Calculations on dissociative attachment of an electron to an isolated Sn(CF₃) molecule yielding CF₃⁻ and atomic Sn with B2GP-PLYP-D3(BJ)//ωB97X-D3(BJ) (remark: not checked against measurements; an atom's spin-orbit lowering may be too small) yield an Eth (thermochemical, 0 K) of 0.61 eV.
Calculations on gaseous ZrMe4 (name: tetramethylzirconium) with PBE0-D3(BJ)//ωB97X-D3(BJ) (remark: not checked against measurements) yield a vertical ionization energy of 9.07 eV, an adiabatic ionisation energy of 8.46 eV, an electron affinity E(optimized neutral) − E(optimized anion) of 0.01 eV and an anion VDE of 0.62 eV.
With r2SCAN+rVV10, we obtain for gallium and tantalum co-doped tetragonal-phase ZrO₂ (P42/nmc), at 6.25% and 6.25% of cation sites, respectively (stress-free, Zr₂₈Ga₂Ta₂O₆₄ SQS supercell, one configuration) a mean Ga charge state from Bader partitioning, positive for electron loss of 2.00 e, a mean Zr charge state from Bader partitioning, positive for electron loss of 2.69 e, a mean Ta charge state from Bader partitioning, positive for electron loss of 3.04 e and a mean O charge state from Bader partitioning, positive for electron loss of -1.34 e.
With r2SCAN+rVV10, we obtain for a free-standing (101) film of 5 cation layers cut from polar orthorhombic (Pmn21) HfO2 (indexed on a 3.4 × 5.1 × 3.8 Å cell, bare, faces named by its polarization as cut) (remark: not checked against measurements; the film left that phase as it relaxed, and what it became depends on the search) a cation Bader charge averaged over cation layer 1 (layer 1 at the positive polar face) of 2.59 e, a cation Bader charge averaged over cation layer 2 (layer 1 at the positive polar face) of 2.65 e, a cation Bader charge averaged over cation layer 3 (layer 1 at the positive polar face) of 2.65 e, a cation Bader charge averaged over cation layer 4 (layer 1 at the positive polar face) of 2.64 e and a cation Bader charge averaged over cation layer 5 (layer 1 at the positive polar face) of 2.58 e.
With r2SCAN+rVV10, we obtain for the reaction [C6H15O3Si]* + HfI4 → I* + [C6H15O3Si]HfI3* at a full inhibitor layer of trimethoxy(propyl)silane (bound by Si(nPr)(OMe)3 → SiC6H15O3* + ½ H2; 1.9 per nm²) on clean (0001) surface of ruthenium (supercell area of 1.57 nm²) (remark: not checked against measurements; the top may be a constrained point on the way into the layer) a transition-state energy relative to the separated reactants of -0.61 eV.
Calculations on loss of one I atom from adsorbed MoOI₂ to the surface, forming MoOI* and I*, on Si-terminated Mo₃Si(110) with harmonic transition-state theory on rev-vdW-DF2 (remark: this method missed its lab check on barriers) yield a log10(k1/s⁻¹), forward step, T = 200 °C of 9.6, a log10(k1/s⁻¹), forward step, T = 300 °C of 10.1, a log10(k1/s⁻¹), forward step, T = 400 °C of 10.4 and a log10 of the reverse rate constant in s⁻¹ at 300 °C, per site at unit coverages of 12.0.
Calculations on gaseous SiCl2(PMe3) (name: dichloro(trimethylphosphine)silicon) with ωB97M-V//ωB97X-D3(BJ) yield a Si 3p component of the MO emptied upon vertical ionization of 33 %, a Si 3s component of the MO emptied upon vertical ionization of 27 %, a Cl 3p component of the MO emptied upon vertical ionization of 23 %, a P 3p component of the MO emptied upon vertical ionization of 8 % and an rms radius of the hole orbital for vertical ionization of 2.0 Å.
With r2SCAN+rVV10, we obtain for the reaction H* + H* → H2(g) (recombinative desorption) at two bonded surface atoms (Ga-H and As-H) on otherwise clean GaAs(110) surface (surface supercell of 1.35 nm²) a Bader charge of the reacting As atom at the transition state of -0.55 e and a Bader charge of the reacting Ga atom at the transition state of 0.80 e.
Calculations on the reaction InMe3 → InMe2* + Me* (InMe3 = trimethylindium) at a full inhibitor layer of aniline (bound by aniline → C6H6N* + ½ H2; 2.6 per nm²), less one molecule per cell, on clean (110) surface of molybdenum (supercell area 1.54 nm², p_gas = 10 Pa) with transition-state theory on rev-vdW-DF2//r2SCAN+rVV10 (remark: not checked against measurements; an upper limit; with estimated vibrations) yield a base-10 logarithm of the reactive sticking coefficient, 250 °C of 0.0.
Calculations on the point defect H_P in cubic BP (charge state 0, optimized geometry with off-center H) with r2SCAN + T-matrix and Boltzmann transport (remark: this method missed its lab check) yield a defect concentration nd that lowers κL by 10% at 300 K of 2.5e+18 per cm³ and a defect concentration nd that lowers κL by 50% at 300 K of 3.6e+19 per cm³.
Calculations on the reaction N-H* + Hf(NMe2)4 → N-Hf(NMe2)3* + HNMe2 (Hf(NMe2)4 = tetrakis(dimethylamido)hafnium) on AlN(0001) with every outermost Al atom capped, 75% by NH₂ and 25% by NH₃ (supercell area of 1.00 nm²) with rev-vdW-DF2//r2SCAN+rVV10 (remark: r2SCAN+rVV10 missed its lab check on barriers; crowded by its periodic images; the polar slab has an unscreened field) yield a barrier height measured from the adsorbed state of 0.78 eV and a transition-state energy relative to the separated reactants of 0.14 eV.
With r2SCAN, we obtain for an O atom (bonded to 2 In, 1 Ga and 1 Zn; 3.52 Å from the defect) at an O vacancy (charge 0; the missing O was bonded to 4 In; nearest metals In at 1.8 Å, In at 2.2 Å, In at 2.3 Å, In at 2.5 Å and In at 3.7 Å) in a-InGaZnO (In:Ga:Zn = 5:1:3) (remark: not checked against measurements; a learned potential made the glass; with the core hole its sign may differ) an initial-state O 1s core-level binding energy shift relative to the O average in the defect-free film of 0.04 eV and an initial-state O 1s core-level shift (CLS) from the same atom's binding energy in the pristine structure of 0.06 eV.
Calculations on interstitial fluorine in amorphous indium zinc oxide (In:Zn = 5:1) (defect charge -1, fluoride anion with In–F bonds of 2.12 Å, 2.19 Å and 2.35 Å) with r2SCAN (remark: a learned potential made the glass) yield a wavenumber of the highest harmonic normal mode of the defect in a frozen host of 460 cm⁻¹ and a Bader charge q_Bader of that F of -0.80 e.
Calculations on AlI₄ adsorbed on the Al-terminated Al₃Ta(110) surface with rev-vdW-DF2 (remark: a bond is so stretched that an adsorbate may be little more than its pieces; some starts fell apart, so it may be short-lived) yield a net charge of the adsorbed species by Bader analysis of -1.58 e, a work-function difference between the surface with and without the adsorbate, one adsorbate per 1.4 nm² of 0.78 eV and a top harmonic vibrational frequency of the adsorbed species of 292 cm⁻¹.
Calculations on lutetium-doped wurtzite AlN (16.7% of cation sites) (0 GPa, Al₄₀Lu₈N₄₈ quasirandom supercell, single configuration, one polar domain) with LDA (remark: not checked against measurements) yield an elastic tensor component C11 of 329 GPa, an elastic tensor component C12 of 146 GPa, an elastic tensor component C13 of 128 GPa, an elastic tensor component C33 of 277 GPa and an elastic tensor component C44 of 99 GPa.
With r2SCAN with semicore states, we obtain for a Zn atom (bonded to 4 O at 1.89 to 2.02 Å) in a-InGaZnO (In:Ga:Zn = 1:3:2) (undefected host, quenched structure no. 7) (remark: such values missed their lab check; a learned potential made the glass) a nuclear quadrupole coupling constant C_Q of ⁶⁷Zn of -22.5 MHz.
With r2SCAN+rVV10//rev-vdW-DF2, we obtain for the reaction Al(C2H5)3* + RhCl3* → Al(C2H5)3Cl* + RhCl2* on Al/Rh-terminated RhAl(110) (remark: this method puts whole depositions too far uphill) a reaction energy with each species adsorbed separately of -0.19 eV.
With r2SCAN, we obtain for an O atom (bonded to 2 In and 1 Ga; 2.70 Å from the defect) at interstitial H (charge -1; as H on metal; nearest metals Ga at 1.6 Å, Ga at 2.1 Å, Ga at 3.1 Å, In at 3.2 Å and In at 3.2 Å) in a-InGaZnO (In:Ga:Zn = 3:1:1) (remark: not checked against measurements; a learned potential made the glass; usually not the lowest form at this charge; without the cell's charged background, about 0.2 eV higher per unit of positive charge; with the core hole its sign may differ) an initial-state O 1s core-level binding energy shift relative to the O average in the defect-free film of -0.36 eV and an initial-state O 1s core-level shift (CLS) from the same atom's binding energy in the pristine structure of -0.32 eV.
Calculations on an O atom (bonded to 2 Ga and 1 Zn; 2.80 Å from the defect) at an O vacancy (charge 0; the missing O was bonded to 1 In, 2 Ga and 1 Zn; nearest metals Zn at 1.5 Å, Ga at 1.7 Å, Ga at 2.3 Å, In at 2.4 Å and Ga at 3.7 Å) in a-InGaZnO₄ at a low density of 5.53 g/cm³ with LAK on r2SCAN geometries (remark: such values missed their lab check; a learned potential made the glass) yield a nuclear quadrupole coupling constant C_Q of ¹⁷O of 4.73 MHz.
Calculations on the reaction Al(CH3)2* + F* + CH4(g) → Al(CH3)3* + HF(g) at a top Al atom (originally bonded to 3 O and 3 F) on fluorinated α-Al2O3(0001), with 15.3 F per nm² (1.37 nm² cell) with HSE06-D3(BJ)//r2SCAN+rVV10 (remark: not checked against measurements) yield an energy change on ligand uptake of 3.57 eV.
Calculations on AlCl₃(ads) → AlCl₂(ads) + Cl(ads) on the Rh(211) surface with harmonic transition-state theory on rev-vdW-DF2 (remark: this method missed its lab check on barriers; it probably has a faster way to split) yield a log10(k1/s⁻¹), forward step, T = 200 °C of 12.3, a log10(k1/s⁻¹), forward step, T = 300 °C of 12.3, a log10(k1/s⁻¹), forward step, T = 400 °C of 12.3, a log10 of the reverse rate constant in s⁻¹ at 300 °C, per site at unit coverages of 8.4 and a log10 of the reactive sticking coefficient at 300 °C of 0.0.
With G0W0@r2SCAN + r2SCAN+rVV10 relaxation energies, we obtain for the point defect N_Sb in AlSb (F-43m) (remark: a charge may not be stable; spin-orbit coupling matters here, and is left out; not converged with the cell's size; not checked against measurements) an E(-2/-1) - E_VBM of 1.82 eV.
With HSE06, we obtain for the point defect Ga_C in cubic diamond (C) (N↑ − N↓ equivalent to 2 μB at q = +1 and 1 μB at q = 0) a total mass-weighted distortion ΔQ (+1/0) of 0.57 amu^½ Å and a ΔR_max between charge states +1 and 0 of 0.05 Å.
Calculations on an O atom (bonded to 2 In, 1 Ga and 1 Zn at 1.94 to 2.25 Å) in a-InGaZnO (In:Ga:Zn = 2:1:1) (undefected host, quenched structure no. 6) with HSE06 on r2SCAN geometries (remark: such values missed their lab check; a learned potential made the glass; the sign means little, as η is near 1) yield a nuclear quadrupole coupling constant C_Q of ¹⁷O of 1.96 MHz.
Calculations on wz-AlN:La (16.7 at.% of cations) with La in unbroken [0001] columns (no applied stress or strain, modeled with an Al₄₀La₈N₄₈ cell) with r2SCAN+rVV10 yield a √(C33^D/ρ) of 9.43 km/s.
With ωB97M-V//ωB97X-D3(BJ), we obtain for the gas-phase dissociative electron attachment e⁻ + Mg(NH2)(OtBu) → Mg(NH2)⁻ + OtBu (remark: not checked against measurements) an Eth (thermochemical, 0 K) of 3.16 eV.
Calculations on Hf₀.₅Zr₀.₅O₂ (Pca2₁) doped with Si at 6.25% of the cation sublattice (film orientation (001), biaxial strain -3%, one Hf₁₅Zr₁₅Si₂O₆₄ SQS, switching path: uniform, via Pbcm, oxygen through the cation planes) with LDA (remark: not checked against measurements) yield a polarisation switching barrier of 123.8 meV per formula unit, an energy offset of the reversed-polarization state from the starting state, without dopant migration of 10.8 meV per formula unit and a switched charge density along c divided by two (Ps) of 74.0 μC/cm².
With rev-vdW-DF2, we obtain for Cu(111) with adsorbed OCH₃ and no other surface species or termination layer (molecularly adsorbed at 1.14 per nm²) a length of the shortest adsorbate-to-surface O-Cu bond of 2.02 Å.
Calculations on B-segregated Ru(0001)/3C-SiC(111) coincidence interface, Si-terminated (areal solute density 1/0.76 nm⁻², commensurate 4:3 surface cells, θ = 30°, ε(SiC) = 1.4%, 1.4%) with r2SCAN (remark: not checked against measurements; an idealized interface, with no sites tried inside the SiC) yield a minimum segregation energy over all sites, relative to an interstitial site in bulk Ru (negative if bound) of -1.45 eV.
With scalar-relativistic ωB97M-V, we obtain for an isolated neutral K–La atom pair (lowest state identified, spin-unrestricted SCF) (remark: unlike r2SCAN's) a Nα − Nβ at R = 0.35 Å of 4, a Nα − Nβ at R = 0.4 Å of 2, a Nα − Nβ at R = 1.4 Å of 2 and a Nα − Nβ at R = 1.5 Å of 2.
With transition-state theory on ωB97M-V//PBE0-D3(BJ), we obtain for the gas-phase reaction Al(iBu)3 → AlH(iBu)2 + Me2C=CH2 (remark: not checked against measurements; the saddle lies below the separated products) a base-10 logarithm of the high-pressure limiting rate constant (in s⁻¹) at 200 °C of 1.4, a base-10 logarithm of the high-pressure limiting rate constant (in s⁻¹) at 300 °C of 3.5 and a base-10 logarithm of the high-pressure limiting rate constant (in s⁻¹) at 400 °C of 5.1.
Calculations on an isolated neutral He–Li atom pair (lowest potential curve found, separated-atom asymptote set to zero) with scalar-relativistic CCSD(T) (remark: not checked against measurements) yield an interaction energy at a separation of 0.25 Å of 137.8 eV, an interaction energy at a separation of 0.3 Å of 102.2 eV, an interaction energy at a separation of 0.35 Å of 77.94 eV, an interaction energy at a separation of 0.4 Å of 60.39 eV, an interaction energy at a separation of 0.45 Å of 47.13 eV and an interaction energy at a separation of 0.5 Å of 36.90 eV.